Calculated properties

SiH₂Cl₂/Mo(110); rev-vdW-DF2 (remark: some starts fell apart, so it may be short-lived); shortest interfacial Si–Mo bond, adsorbate Si to surface Mo 2.50 Å; shortest interfacial H–Mo bond, adsorbate H to surface Mo 1.82 Å; shortest interfacial Cl–Mo bond, adsorbate Cl to surface Mo 2.57 Å; length of the longest Cl-Si bond within the adsorbed species 2.30 Å; Si-H bond length of the adsorbed species 1.74 Å